DFT results

We ran r²SCAN+U shifted to the HSE06 gap on CaCo2(PO4)2 (space group P-1) and found that its onset of direct absorption at 1 per μm is 5.16 eV, its calculated onset above band gap is 0.33 eV, its onset of direct absorption at 10 per μm is 6.40 eV, its direct absorption at 589 nm is 0.00 per μm and its efficiency of an ideal solar cell 0.5 μm thick by direct absorption is 0.0 %.
We ran r²SCAN on monoclinic intermetallic Mo₄Rh₂Ir₃ (space group No. 12) and found that its nearest neighbours (Mo–Ir) is 2.68 Å, its nearest neighbours (Mo–Mo) is 2.69 Å, its nearest neighbours (Mo–Rh) is 2.69 Å and its nearest neighbours (Rh–Ir) is 2.73 Å.
When monoclinic CaSiN₂ (space group No. 14) is calculated with r²SCAN, the elastic constant (C11) is 161 GPa, the elastic constant (C12) is 79.5 GPa, the elastic constant (C13) is 73.3 GPa, the elastic constant (C22) is 189 GPa, the elastic constant (C23) is 132 GPa and the elastic constant (C33) is 191 GPa.
We ran HSE06 on barium bromapatite (Ba₅(PO₄)₃Br) and found that its calculated band gap is 6.72 eV.
We ran r²SCAN on hexagonal intermetallic Sr₂Pt₇Ga₁₂ (space group No. 174) and found that its energy of formation is -0.74 eV per atom.
We ran r²SCAN on monoclinic intermetallic Ba₂PdAg (space group No. 11) and found that its electrons per atom (filled shells, Ba 5p) is 6.0, its band centre from the Fermi level (filled shells, Ba 5p) is -14.31 eV, its electrons per atom (filled shells, Pd 4d) is 9.7, its band centre from the Fermi level (filled shells, Pd 4d) is -2.58 eV, its electrons per atom (filled shells, Ag 4d) is 9.9 and its band centre from the Fermi level (filled shells, Ag 4d) is -5.10 eV.
When orthorhombic Cu₂ZnGeSe₂S₂ (space group No. 42) is calculated with r²SCAN, the electrons per atom (filled shells, Cu 3d) is 9.8, the band centre from the valence band top (filled shells, Cu 3d) is -2.08 eV, the electrons per atom (filled shells, Zn 3d) is 10, the band centre from the valence band top (filled shells, Zn 3d) is -7.55 eV, the electrons per atom (filled shells, Ge 4s) is 1.3 and the band centre from the valence band top (filled shells, Ge 4s) is -10.62 eV.
When triclinic C₁₅H₁₉N (space group No. 2) is calculated with r²SCAN+rVV10, the electron mass (at 2° from a) is 3.9 m_e, the electron mass (at 16° from the normal to the ac plane) is 13 m_e and the electron mass (at 17° from c) is 33 m_e.